First-principles data

The band of the antisymmetric C-H stretch of CH3 bonded to N (the higher in wavenumber of 2 such; 4 modes per cell) at the reacting site after the step Hf(NEtMe)4 → Hf(NEtMe)3* + NEtMe* on pristine β-Si₃N₄(0001) (cell area 1.5 nm²) was studied in DFT (PBEsol) (remark: not checked against measurements; the product may have lower forms), where its infrared intensity (per cell, field normal to the surface) equals 3.8 km/mol.

Within r2SCAN+rVV10, the band of the C-H stretch of CH2 bonded to C and N (the higher in wavenumber of 2 such; one mode per cell) at the reacting site after the step Hf(NEtMe)4 → Hf(NEtMe)3* + NEtMe* on bare α-quartz SiO2(0001), closed by siloxane bridges (cell area 1.4 nm²) (remark: not checked against measurements; the product may have lower forms) is found to have an infrared intensity (per cell, field normal to the surface) of 13 km/mol.

Within r2SCAN+rVV10, the band of the symmetric N-H stretch of NH2 bonded to Si (4 modes per cell) at the reacting site before the step N-H* + MoO2Cl2 → N-MoO2Cl* + HCl on silicon (100)-(2×1) surface with one NH₂ group and one hydrogen atom per dimer and the groups lined up on one side of the row (cell area 1.2 nm²) (remark: not checked against measurements; this method's intensities are noisy on Si and Ge, and weak ones by twofold or more) is found to have an infrared intensity (per cell, field normal to the surface) of 11 km/mol.

The band of the antisymmetric Hf-O stretch of O bonded to three Hf (mixed with the skeletal bend at Hf bonded to seven O; one mode per cell) at the reacting site after the step HfCl4 → HfCl3* + Cl* on m-HfO₂(1̄11) surface without adsorbates (cell area 1.3 nm²) was studied in DFT (PBEsol) (remark: not checked against measurements; the product may have lower forms), where its infrared intensity (per cell, field normal to the surface) equals 75 km/mol.

The band of the Ge-H stretch of GeH bonded to Ge and two Si (2 modes per cell) on Si₀.₅Ge₀.₅(100)-(2×1) with the single dangling bond of every dimer atom passivated by H (cell area 1.2 nm²) was studied in rev-vdW-DF2 (remark: not checked against measurements; one random arrangement of the alloy), where its infrared intensity (per cell, field normal to the surface) equals 29 km/mol.

Within DFT (PBEsol), the band of the Si-H stretch of SiH3 bonded to Si (the higher in wavenumber of 2 such; one mode per cell) at the reacting site after the step Si2H6(g) → Si2H5* + H* (at neighbouring atoms of two dimers in one row (bare Ge and bare Ge)) on clean Ge(001)-2×1 (2.6 nm² cell) (remark: not checked against measurements; the product may have lower forms; rough, from few k-points) is found to have an infrared intensity (per cell, summed over both in-plane directions) of 41 km/mol.

The band of the wag of OH2 bonded to Ga (mixed with the bend of OH bonded to Ga; the higher in wavenumber of 2 such; 2 modes per cell) on GaN(0001), with OH on three in four of the top Ga atoms and H2O on the rest (1.0 nm² cell) was studied in DFT (PBEsol) (remark: not checked against measurements; the slab has an unscreened polarization field; rough, from few k-points), where its infrared intensity (per cell, summed over both in-plane directions) equals 140 km/mol.

Within DFT (PBEsol), the band of the symmetric Mo-F stretch of F bonded to Mo (mixed with the bend of OH bonded to two Al; one mode per cell) at the reacting site after the step O-MoF5* + H2O → O-MoF4(OH)* + HF (earlier: MoF6 binds at O-H and loses F as HF) on hydroxylated (0001) surface of α-Al₂O₃ at a bridging OH coverage of 15.3 nm⁻² (cell area 1.4 nm²) (remark: not checked against measurements; the product may have lower forms; less sure, as it couples to atoms that were held) is found to have an infrared intensity (per cell, field normal to the surface) of 52 km/mol.

Within rev-vdW-DF2, the band of the less bonded N-H stretch of hydrogen-bonded NH2 bonded to Al (3 modes per cell) on AlN(0001) with three NH₂ and one NH₃ per four surface Al atoms (one adsorbate on each) (cell area 1.0 nm²) (remark: not checked against measurements; the slab has an unscreened polarization field) is found to have an infrared intensity (per cell, field normal to the surface) of 0.0 km/mol.

The band of the antisymmetric Mo-O stretch of O bonded to Mo (one mode per cell) at the reacting site after the step C-H* + MoO2Cl2 → C-MoO2Cl* + HCl on diamond(111), with one H on each top C atom (0.9 nm² cell) was studied in rev-vdW-DF2 (remark: not checked against measurements; the product may have lower forms), where its infrared intensity (per cell, field normal to the surface) equals 0.0 km/mol.

The band of the in-plane vibration of H bonded to three Ru (the lower in wavenumber of 2 such; one mode per cell) at the reacting site after the step NH3 → NH2* + H* (NH3 dissociates at a bond to H) on Ru(0001) with no preadsorbed species (cell area 1.0 nm²) was studied in DFT (PBEsol) (remark: not checked against measurements; the product may have lower forms), where its infrared intensity (per cell, field normal to the surface) equals 0.1 km/mol.